First-principles data

Crystal, Space group, Theory, Result
As2Ba2NiZn, P-6m2, GGA-PBEsol, volume 25 Å³ per atom
AuCa2Co3, R-3m, HSE, elastic constant C13 36.89 GPa; elastic constant C33 105.7 GPa; elastic constant C44 13.48 GPa; largest spin moment on one atom 1.893 μB; Poisson's ratio (Hill average) 0.324; longitudinal speed of sound in a polycrystal 3.853 km/s
BiInSe2, R3m, PET-OMat-S (machine-learned potential), lowest optical phonon at the zone centre (negative if imaginary) 45.42 cm⁻¹
FrSe2Y, R-3m, r²SCAN, static dielectric constant 12